Compound & Symmetry & Case & Functional & Remark & Result \\
\hline
zinc-blende Si0.5Ge0.5 & - & interstitial germanium, chemically ordered alloy, total spin moment of 1 μ_B in the +1 charge state and 0 μ_B in the 0 charge state, with the +1 state in a metastable geometry & DFT-HSE06 & one charge is never the lowest (negative U); the same atoms are lower as another defect & donor level (0/+) above E_v 0.11 eV; donor level (0/+) below E_c 0.98 eV \\
gaseous GeMe2(NH2) & - & name: amidodimethylgermanium & ωB97M-V without VV10//ωB97X-D3(BJ) & not checked against measurements & isotropic static electronic polarizability 10.9 Å3 \\
Cl on O's site in amorphous In-Ga-Zn oxide (In:Ga:Zn = 3:1:1) & - & at an O site originally bonded to Zn at 2.07 Å, In at 2.12 Å, In at 2.16 Å, In at 2.22 Å & HSE06 (relaxed in HSE06) & a learned potential made the glass; not checked against measurements; one site in one model & reaction energy ΔE for V_O (charge 0) + ½Cl2 → filled site (charge +1) with E_F at the conduction band minimum (negative if favourable) -1.67 eV; reaction energy ΔE for V_O (charge +2) + ½Cl2 → filled site (charge +1) with E_F at the conduction band minimum (negative if favourable) -1.79 eV \\
clean W(110) surface & - & reaction HfCp(NMe2)3 → C11H22HfN3* + H* (by C-H scission; HfCp(NMe2)3 = (cyclopentadienyl)tris(dimethylamido)hafnium) at a full inhibitor layer of isopropanol (bound by iPrOH → C3H7O* + ½ H2; 4.0 per nm²), less one molecule per cell,, cell footprint 1.48 nm², gas pressure set to 10 Pa & transition-state theory on optB88-vdW//r²SCAN+rVV10 & not checked against measurements; a structure isn't fully relaxed; an unconfirmed saddle; assumes that the H is carried off; with estimated vibrations & log₁₀ of the net reaction rate per surface site (s⁻¹) at 150 °C, side reactions ignored -8.7; log₁₀ of the net reaction rate per surface site (s⁻¹) at 250 °C, side reactions ignored -8.4; log₁₀ of the net reaction rate per surface site (s⁻¹) at 350 °C, side reactions ignored -8.1 \\
low quartz (SiO2) & - & complex formed by fluorine in an interstitial position and a substitutional arsenic impurity at the silicon site, spin-1/2 center with charge -1 and roughly C1 symmetry & DD-PBE0 on HSE06 geometries & this charge is never the stable one & spin population summed over all As atoms 0.44 electrons; spin population summed over all F atoms 0.08 electrons; spin population summed over all O atoms 0.46 electrons; spin population summed over all Si atoms 0.01 electrons \\
zinc-blende AlAs & #216 & oxygen in an interstitial position, at the global minimum of its migration energy profile & DFT-HSE06 & a rival form or path lies close; not checked against measurements & defect relaxation volume for q = 0 13.2 Å3 \\
amorphous multicomponent oxide with In, Ga and Zn cations in a mole ratio of 2:1:2 & - & O atom (bonded to 3 In and 1 Zn; to 2 In and 1 Zn without the defect; 2.61 Å from the defect) at interstitial H (charge -1; as H on metal; nearest metals In at 1.8 Å, Zn at 1.8 Å, In at 3.0 Å, Zn at 3.1 Å and Zn at 3.2 Å) & LAK on r²SCAN geometries & such values missed their lab check; a learned potential made the glass; usually not the lowest form at this charge; the sign means little, as η is near 1 & ¹⁷O quadrupole coupling constant (C_Q) 2.29 MHz \\
Cp overlayer on the mixed Al/Ir-terminated (110) face of IrAl & - & supercell area of 1.79 nm² & r²SCAN+rVV10//rev-vdW-DF2 & not checked against measurements; a forced packing, past saturation & mean energy of formation per adsorbate from CH4(g) and H2(g) at 4.5 per nm² 6.10 eV \\
gaseous TiCl3(OiPr) & - & name: trichloro(isopropoxo)titanium & ωB97M-V//ωB97X-D3(BJ) & - & contribution of titanium 3d atomic orbitals to the molecular orbital holding the excess electron in the relaxed anion 73 %; contribution of chlorine 3p atomic orbitals to the molecular orbital holding the excess electron in the relaxed anion 15 %; proportion of the additional electron's orbital in the relaxed negative ion not described by the free atoms' occupied shells 9 %; √⟨r²⟩ of the excess-electron orbital at the anion's equilibrium structure 1.3 Å \\
reaction of [Zn(H3SiO4)(H2O)5]⁺ with H3SiO4⁻ in water yielding dissolved [Zn(H3SiO4)2(H2O)3] plus 2 H2O & - & ligand, in any protonation state: silicate & ωB97M-V/C-PCM//B3LYP-D4 with no outer waters & the same calculation in ωB97M-V/SMD missed its lab check & log10 of the stability constant at 25 °C 11.9 \\
atomic O adsorbed on Ru(0001) precovered with 1.3 PhEt per nm² & - & 1.59 nm² cell, PhEt: ethylbenzene & rev-vdW-DF2 & this method missed its lab check on clean surfaces; the clean surface's cell may differ in width & change in adsorption energy relative to the clean surface (positive = weaker binding) -0.03 eV \\
gaseous Ni(O)H⁻ & - & triplet, anion of: hydridooxonickel & r²SCAN-D4//ωB97X-D3(BJ) & the singlet is spin-contaminated, so the true gap is probably about twice this & singlet–triplet electronic energy gap (E_S − E_T) 0.44 eV \\
tetragonal (P42/nmc) ZrO2 with Ga on 12.5% of the cation sites and compensating vacancies on 3.12% of the O sites & - & clamped to the polar phase's (001) plane at 0% biaxial strain, in its own lowest orientation, one quasi-random Zr28Ga4O62 cell & r²SCAN+rVV10 & this method missed its lab check; the tetragonal cell is distorted, and is tetragonal only on average & ⟨ε^S⟩, static relative permittivity 30.8; static ε_zz at fixed strain, z along the film normal and the fourfold axis normal to z 34.3; ε_min^S (static, smallest principal value) 23.0; middle principal static relative permittivity at fixed strain 33.5; maximum principal value of the clamped static dielectric tensor (constant strain) 35.8 \\
Ba2Bi3 & #71 & r²SCAN geometry, a < b < c setting & r²SCAN+SOC + Boltzmann transport with a constant mean free path & the same calculation in r2SCAN missed its lab check; without dispersion, so weakly bound layers or chains may lie too far apart; a component's sign depends on the scattering that is assumed; so anisotropic that a polycrystal's value can lie far from the mean & normal Hall coefficient at 295 K (low field along a, negative for n-type conduction) -13.7 ×10⁻¹⁰ m³/C; normal Hall coefficient at 295 K (low field along b, negative for n-type conduction) 4.32 ×10⁻¹⁰ m³/C; low-field ordinary R_H (295 K, H ∥ c) 9.96 ×10⁻¹⁰ m³/C; directional mean of the ordinary Hall coefficient for ω_cτ ≪ 1 at 295 K (R_H < 0 for electrons) 0.200 ×10⁻¹⁰ m³/C \\
reaction Si2* → 2 Si* on Si-terminated C54-TiSi2(111) & - & - & harmonic transition-state theory on optB88-vdW//rev-vdW-DF2 & the same calculation in rev-vdW-DF2 missed its lab check on barriers; the saddle has no imaginary mode on a rigid slab; the surface itself rearranges & log10 k_f(200 °C) in s⁻¹ 6.7; log10 k_f(300 °C) in s⁻¹ 7.7; log10 k_f(400 °C) in s⁻¹ 8.5 \\
alpha-TeO2 & P41212 & N on O's site & DD-RSH-CAM & this charge state isn't settled & d_min(N–O), q = +5 1.19 Å; nitrogen displacement from the lattice site in the +5 charge state 2.34 Å; d_min(N–O), q = +2 1.29 Å; nitrogen displacement from the lattice site in the +2 charge state 0.31 Å; d_min(N–Te), q = -1 1.89 Å; nitrogen displacement from the lattice site in the -1 charge state 0.24 Å \\
amorphous MoO3 with an OH density of 4.1 nm⁻², as a model of native Mo oxide & - & reaction O-H* + HfCp(OMe)3 → O-Hf(C5H5)(OMe)2* + MeOH (HfCp(OMe)3 = (cyclopentadienyl)trimethoxohafnium), surface cell area 1.46 nm² & r²SCAN+rVV10 & not checked against measurements; one patch of a glass that a learned potential made & reaction energy between isolated reactants and isolated products -1.09 eV; overall energy change from isolated reactants to isolated products (with annealing of the surface) -1.32 eV \\
amorphous Al2O3 between W(110) electrodes & - & Al atom (bonded to 4 O at 1.77 to 1.85 Å; 3.6 Å into the amorphous Al2O3 from the electrode's outer plane) in a stack & r²SCAN ΔSCF & atoms' shifts narrowly missed their lab check; one small model of the interface; the stack has a lower, rebuilt form; the oxide's binding energies are probably too high & Al 2p binding energy relative to the Fermi level, calibrated to one measured line 75.70 eV \\
CHCHCCCH(a) → CHCHC(a) + CHC(a), NiSi(111), Ni/Si termination & - & - & r²SCAN+rVV10//rev-vdW-DF2 & the same calculation in rev-vdW-DF2 missed its lab check; no saddle was found on the path & barrier along the proposed path, relative to the adsorbed reactant 1.69 eV \\
two-atom system of uncharged Cd and Ir in free space & - & minimum-energy electronic state among those found & scalar-relativistic r²SCAN & - & E(next) − E(lowest) for the electron configurations found at R = 1.2 Å 0.45 eV; E(next) − E(lowest) for the electron configurations found at R = 1.3 Å 0.58 eV; E(next) − E(lowest) for the electron configurations found at R = 1.4 Å 0.74 eV; E(next) − E(lowest) for the electron configurations found at R = 1.5 Å 0.79 eV; E(next) − E(lowest) for the electron configurations found at R = 1.6 Å 0.73 eV; E(next) − E(lowest) for the electron configurations found at R = 1.8 Å 0.18 eV \\
Si in place of one Pt atom in the top plane of the Pt(111) surface & - & - & BEEF-vdW on rescaled rev-vdW-DF2 geometries & the same calculation in rev-vdW-DF2 missed its lab check on pure metals & E_sub (Si replacing Pt, solid Si and Pt as references) -1.40 eV; energy of the impurity at this site relative to the same kind of site 4.6 Å deep (negative means more stable here) -0.12 eV \\
O vacancy in amorphous In–Zn–O with a cation ratio In:Zn of 1:2 & - & sample-averaged & HSE06 (relaxed in HSE06) + transition-state theory with r²SCAN prefactors & a learned potential made the glass; not checked against measurements & diffusion activation energy of the defect (charge state +2, 100–400 °C) 1.18 eV \\
cubic Y2O3 & Ia-3 & F on O's site next to interstitial H, charge 0, atom: F with 4 Y at 2.34 to 2.55 Å and 4 O at 2.87 to 2.93 Å, part of the defect & r²SCAN ΔSCF & such values missed their lab check, which had only other elements & F 1s core-level binding energy shift relative to substitutional F on the O site in charge state +1 -0.49 eV; initial-state contribution to the F 1s core-level shift relative to substitutional F on the O site in charge state +1 -0.47 eV; final-state contribution to the F 1s core-level shift relative to F on the O site in charge state +1 -0.02 eV \\
bare monoclinic WO3(001) & - & ordered monolayer of the thiol C8H18S (R-SH → RS* + H*, R = octyl, H* on a surface anion), 3.69 molecules per nm², 2 per cell & optB88-vdW on rev-vdW-DF2 geometries & this kind of calculation missed its lab check; such changes were mostly too negative; protons moved, so the layer isn't quite the equation's product & work function shift ΔΦ on coating (vacuum-level step, excluding band bending) -1.85 eV \\